At the DFT (LDA) level, Sr2TiMnS6 (Fm-3m) shows a mean density of states in a window of roughly ±0.2 eV centred on EF of 0.332 states/eV per atom, a spin polarization ratio near the Fermi energy of -27.43 % and a maximum spin magnetic moment on a single atom of 2.288 μB.